| formula | space group | functional | calculated DD-RSH-CAM minimum direct gap minus fundamental gap [eV] |
|---|---|---|---|
| BaSrIn4P4 | P-3m1 | DD-RSH-CAM with spin-orbit coupling | 0.00 |